Computed values

In2Al2PAs3 (C2/m, No. 12), +1.2% isotropic strain within the (001) plane by DFT (PBEsol) => lowest optical phonon frequency at Γ (imaginary shown as negative) 58.44 1/cm
Sr4SeS2Te (Pmmm, No. 47), using the Ba4SeS2Te cell parameters by HSE06 hybrid DFT => mean nearest-neighbor separation 3.270 Å, average distance from the Sr site to its 6 nearest neighbors 3.323 Å
Au8WTa (Cmmm, No. 65) by HISS => density of states within about 0.2 eV of the Fermi energy 0.331 states/eV per atom
AgCuGa2 (I4/mmm) by DFT (PBEsol) (remark: without LO-TO splitting) => highest-frequency Γ mode without LO–TO splitting 169 1/cm